r2SCAN+rVV10 gives adsorbed BH3 on bare Ru(0001) (molecularly adsorbed at 0.99 per nm²) a closest bonding distance of adsorbate B to surface Ru of 2.13 angstrom, a closest bonding distance of adsorbate H to surface Ru of 1.83 angstrom and a maximum adsorption-induced B–H bond length change of 0.129 angstrom.